Simulation summary

r2SCAN+rVV10//rev-vdW-DF2 gives SiBrCl2* → SiBrCl* + Cl* on the Si-terminated tetragonal WSi2(112) surface (remark: not checked against measurements) a reaction energy (each species adsorbed separately) of -0.49 eV.
r2SCAN+rVV10 predicts that the reaction MoO2Br2 → MoO2Br* + Br* at a full inhibitor layer of bis(dimethylamino)dimethylsilane (bound by SiMe2(NMe2)2 → SiC6H17N2* + ½ H2; 2.0 per nm²) on clean Mo(110) (1.54 nm² surface unit cell) (remark: not checked against measurements; the inhibitors move aside, over an unknown barrier) has a reaction energy (from the separated reactants to the adsorbed products) of -4.88 eV.
rev-vdW-DF2 gives the reaction Si3H8* + I* → SiH3SiH2SiH2* + HI* on Sc/Si-terminated ScSi(010) (axes c < a < b) (remark: not checked against measurements; the program warned about an electronic state) a reaction energy (each species adsorbed separately) of 2.18 eV.
r2SCAN+rVV10 gives the reaction O-Hf(NEtMe)3* + O → O-Hf(NEtMe)2(NMeCHMe)* + OH (hydrogen abstraction by a radical; following O-H* + Hf(NEtMe)4 → O-Hf(NEtMe)3* + HNEtMe; the grafted Hf is bonded to one O and one OH of the surface) on hydroxylated α-cristobalite SiO2(101) with 4.9 single silanols per nm² (surface cell area 1.63 nm²) (remark: not checked against measurements) a reaction energy (from the separated reactants to the separated products) of -0.76 eV.
optB88-vdW//rev-vdW-DF2 gives the ring-opening step cyclo[CCCH2CHCCCHCH2]* -> CCHCH2CCCH2CHC* on the Ir(211) surface (remark: not checked against measurements) a reaction energy (each species adsorbed separately) of -0.14 eV.
rev-vdW-DF2//r2SCAN+rVV10 predicts that the reaction Si-H* + HfCl4 → Si-Cl* + HfHCl3 at a full inhibitor layer of butylphosphonic acid (bound by BuPO3H2 + H* → PC4H10O3* + H2; 5.1 per nm²) on Si(100)-(2×1):H with one H per dimer atom (1.18 nm² surface unit cell) (remark: not checked against measurements) has a reaction energy (from the separated reactants to the separated products) of 2.46 eV.
optB88-vdW//rev-vdW-DF2 gives Ti(C2H5)(CH3)Cl2* → Ti(CH3)Cl2* + C2H5* on Al-terminated γ-TiAl(110) (remark: this method puts whole depositions too far uphill) a reaction energy (each species adsorbed separately) of 0.31 eV.
r2SCAN+rVV10//rev-vdW-DF2 predicts that the reaction Ru(EtCp)* + O* → Ru* + cyclo[C(CH2CH3)(O)CHCHCHCH]* on Ru(0001) (remark: this method puts whole depositions too far uphill) has a reaction energy (each species adsorbed separately) of 1.60 eV.